First-principles data

crystal, case, theory, "r(Cl-Si) at the TS, bond formed [Å]", "r(B-F) at the TS, bond formed [Å]", "boron-chlorine distance in the transition-state geometry, for the bond that breaks [Å]", "fluorine-silicon distance in the transition-state geometry, for the bond that breaks [Å]", "lower bound on ν‡, the imaginary frequency at the saddle point [1/cm]"
α-cristobalite SiO2(101) with 4.9 × 10¹⁴ F atoms per cm², "ligand transfer F* + BF2Cl → Cl* + BF3, which hands Cl to a top Si atom (originally bonded to 3 O and 1 F), 1.63 nm² cell", r2SCAN+rVV10, 2.31, 1.52, 1.98, 1.87, 110